First-principles data

- bare (111) face of copper, reaction SiH(NMe2)3 → SiH(NMe2)2* + NMe2* (SiH(NMe2)3 = tris(dimethylamino)silane), lateral cell area 0.88 nm², under 10 Pa of gas: transition-state theory on r2SCAN+rVV10 (remark: this method missed its lab check on sticking probabilities; with estimated vibrations) log10 A (s⁻¹), reaction from the adsorbed state, 250 °C 12.8, log10 of the surface reaction rate constant relative to the adsorbed state, k in s⁻¹, T = 250 °C 2.4
- bare (110) face of tungsten, reaction Mo(NMe2)4 → Mo(NMe2)3* + NMe2* (Mo(NMe2)4 = tetrakis(dimethylamido)molybdenum) at a full inhibitor layer of bis(dimethylamino)dimethylsilane (bound by SiMe2(NMe2)2 → SiC4H12N* + C2H6N*; 1.3 per nm²), lateral cell area 1.48 nm², under 10 Pa of gas: transition-state theory on r2SCAN+rVV10 (remark: not checked against measurements; the inhibitors move aside, over an unknown barrier; with estimated vibrations) log10 A (s⁻¹), reaction from the adsorbed state, 250 °C 8.6, log10 of the surface reaction rate constant relative to the adsorbed state, k in s⁻¹, T = 250 °C -13.5
- amorphous Si3N4 with 4.3 NH2 and 4.3 NH per nm², reaction N-H* + Mo(MeCp)(CO)2(NO) → N-Mo(CO)2(NO)* + MeCpH (Mo(MeCp)(CO)2(NO) = dicarbonyl(methylcyclopentadienyl)(nitrosyl)molybdenum) at a full inhibitor layer of acetylacetone (enol) (bound by Hacac + NH2* → C5H7O2* + NH3; 3.4 per nm²), less one molecule per cell,, 1.16 nm² cell, gas at 10 Pa: transition-state theory on r2SCAN+rVV10 (remark: not checked against measurements; an unconfirmed saddle; its edge-sharing tetrahedra may be unusually reactive; one patch of a glass that a learned potential made; the slab has a lower form; with estimated vibrations) log10 A (s⁻¹), reaction from the adsorbed state, 250 °C 11.7, log10 of the surface reaction rate constant relative to the adsorbed state, k in s⁻¹, T = 250 °C -11.0
- bare (0001) face of ruthenium, reaction Hf(NMe2)4 → Hf(NMe2)3* + NMe2* (Hf(NMe2)4 = tetrakis(dimethylamido)hafnium), lateral cell area 1.01 nm², under 10 Pa of gas: transition-state theory on r2SCAN+rVV10 (remark: this method missed its lab check on sticking probabilities; crowded by its periodic images; with estimated vibrations) log10 A (s⁻¹), reaction from the adsorbed state, 250 °C 13.1, log10 of the surface reaction rate constant relative to the adsorbed state, k in s⁻¹, T = 250 °C 5.9
- amorphous Al₂O₃ film surface with an areal OH density of 7.2/nm², reaction O-H* + butanal → O-(butanal·H)*, lateral cell area 1.11 nm², under 10 Pa of gas: transition-state theory on r2SCAN+rVV10 (remark: this method missed its lab check on sticking probabilities; includes a surface proton's move; one patch of a glass that a learned potential made; other bonds change too; the slab has a lower form; with estimated vibrations) log10 A (s⁻¹), reaction from the adsorbed state, 250 °C 11.7, log10 of the surface reaction rate constant relative to the adsorbed state, k in s⁻¹, T = 250 °C 2.9
- methylated amorphous SiO2 (a model of SiOCH), with 2.8 Si-CH3 and 1.4 OH per nm², carrying the product of O-H* + Ru(C6H6)(chd) → O-Ru(C6H6)(chd·H)*, reaction Ru(C6H6)(chd·H)* + H2 → RuH(C6H6)* + chd·H2, lateral cell area 1.45 nm², under 10 Pa of gas: transition-state theory on r2SCAN+rVV10 (remark: not checked against measurements; a lower path may exist; an unconfirmed saddle; one patch of a glass that a learned potential made; the saddle may be that of another motion; the slab may have a lower form; with estimated vibrations) log10 A (s⁻¹), reaction from the adsorbed state, 250 °C 12.2, log10 of the surface reaction rate constant relative to the adsorbed state, k in s⁻¹, T = 250 °C -1.3
- amorphous InGaZnO₄ film surface with an areal OH density of 6.9/nm², reaction Ru(tmm)(CO)3 → Ru(tmm)(CO)2* + CO (Ru(tmm)(CO)3 = tricarbonyl(trimethylenemethane)ruthenium) at a full inhibitor layer of butanethiol (bound by BuSH + OH* → C4H9S* + H2O; 5.2 per nm²), lateral cell area 1.16 nm², under 10 Pa of gas: transition-state theory on r2SCAN+rVV10 (remark: not checked against measurements; from a constrained structure, not a true saddle; one patch of a glass that a learned potential made; the slab has a lower form; with estimated vibrations) log10 A (s⁻¹), reaction from the adsorbed state, 250 °C 13.1, log10 of the surface reaction rate constant relative to the adsorbed state, k in s⁻¹, T = 250 °C -43.7
- amorphous HfO₂ film surface with an areal OH density of 6.7/nm², reaction O-H* + Hf(MeCp)2Me2 → O-Hf(MeCp)Me2* + MeCpH (Hf(MeCp)2Me2 = dimethylbis(methylcyclopentadienyl)hafnium) at a full inhibitor layer of (dimethylamino)trimethylsilane (bound by SiMe3(NMe2) + H* → SiC3H9* + C2H7N; 2.5 per nm²), lateral cell area 1.19 nm², under 10 Pa of gas: transition-state theory on r2SCAN+rVV10 (remark: not checked against measurements; from a constrained structure, not a true saddle; one patch of a glass that a learned potential made; with estimated vibrations) log10 A (s⁻¹), reaction from the adsorbed state, 250 °C 11.9, log10 of the surface reaction rate constant relative to the adsorbed state, k in s⁻¹, T = 250 °C -24.3